Calculated properties

ordered Ta0.125Nb0.875 (I4/mmm, tetragonal) / r2SCAN+SOC / near-Fermi-level density of states (DOS, window half-width ≈ 0.4 eV): 1.377 states/eV per atom
SrHOBr(11-20) (P63mc, hexagonal), 10.4 Å slab / HISS / E_vac − E_CBM: 1.4 eV
Co2Pt (Pnma) / HSE03 (remark: doubtful: the cells may be in different spin or electronic states, so their differences needn't come from the stated change) / net magnetic moment μ: 1.5 μ_B/atom
CaMgTi2O6 (Pmn21, orthorhombic) / DFT (r2SCAN) / V/N: 11 Å³ per atom
PtSe4 (P21/c, monoclinic), two-dimensional structure, 2 ML / r2SCAN+D3(BJ)+SOC / work function Φ: 5.0 eV
RuAg2Zn5 (Fmmm, orthorhombic), neutral V_{Ru} defect, supercell of 32 atoms / HSE12 / near-Fermi-level density of states (DOS, window half-width ≈ 0.4 eV): 0.245 states/eV per atom
NpBr3(0001) (P63/m, hexagonal), 6.5 Å slab / HISS / maximum local spin moment: 3.861 μ_B
CoAgCu5 (R3m, rhombohedral) / MACE-MPA-0 (machine-learned potential) / lowest zone-centre optic mode frequency (negative when imaginary): 42.48 1/cm
Bi6Se4S2Te3 (Cm, monoclinic) / PET-OMat-S+D3(BJ) (machine-learned potential) / enthalpy of formation: -0.3 eV per atom
NiAl2O4 (I41/amd, tetragonal), Cu_{Al} defect, 1 of 8 replaced / hybrid DFT (HSE06) / near-Fermi-level density of states (DOS, window half-width ≈ 0.4 eV): 0.007 states/eV per atom / total spin magnetic moment of the cell: 10 μ_B / maximum local spin moment: 1.739 μ_B
LiZnCl3, neutral Cl vacancy (2-fold site) in a sheet, 40-atom cell / HISS / calculated largest energy gap near the Fermi level: 2.618 eV / calculated energy of the lowest unoccupied state relative to the highest occupied state: 2.123 eV / total spin magnetic moment of the cell: 1 μ_B / maximum local spin moment: 0.109 μ_B
CaAl4 (I4/mmm), (100) surface, 8.6 Å film / DFT (PBEsol) / specific surface energy: 0.9 J/m2
CsKPdH2 (I4mm), neutral H vacancy (5-fold site), 25-atom cell / DFT (PBEsol) / total spin magnetic moment of the cell: 1 μ_B / maximum local spin moment: 0.116 μ_B
FePd5, (010)-cut slab, approximately 11 Å thick, with Cu on the outermost Pd sites / HSE03 / calculated VBM–CBM gap: 0.0 eV
SiC (P3m1, trigonal), Cu_{Si} defect (site 5 of 5), 1 of 35 replaced / DFT (PBEsol) / total spin magnetic moment of the cell: 3 μ_B / maximum local spin moment: 0.547 μ_B
Zr2ZnIn (P4/mmm) / r2SCAN+D3(BJ) / near-Fermi-level density of states (DOS, window half-width ≈ 0.2 eV): 0.850 states/eV per atom / average vF: 2.859 10⁵ m/s
SrAg6As2 (P4/mmm), neutral Sr vacancy, 36-atom cell, from the pure elements / DFT (PBEsol) (remark: doubtful) / E_f: 3.6 eV
Ag6Al (C2/m), Pt substituting for Ag (next to 11 Ag and 1 Al), 1 in 24 / PET-OMAD-S (machine-learned potential) / energy of substitution: -0.3 eV
Y4C5 (Pbam, orthorhombic), La_{Y} defect (5-fold site), 1 of 16 replaced / rev-vdW-DF2 (remark: doubtful: it includes the strain energy of another functional's geometry) / energy of substitution: 0.6 eV
InGaSSe, Mg substituting for Ga in a sheet, 1 in 9 / DFT (PBEsol) / E_vac − E_CBM: 5.5 eV
Na7PbLi8S8 (Cm, monoclinic), two widely spaced dopants / r2SCAN+rVV10 / E_int of the pair (< 0 for attraction): -0.117 eV
Th2NAsO (P2/m, monoclinic) / DFT (PBEsol) / average bond length from N to its 4 closest atoms: 2.379 Å
ZrAg2In (Fm-3m), (110) surface, 4.7 Å film / rev-vdW-DF2 (remark: doubtful: it includes the strain energy of another functional's geometry) / specific surface energy: 1.2 J/m2
In3Ga3AlSb7 (P1, triclinic), neutral In_{i} defect, 28-atom cell, chemical potentials of the pure elements / r2SCAN+SOC (remark: doubtful: it includes the strain energy of another functional's geometry) / E_f: 1.9 eV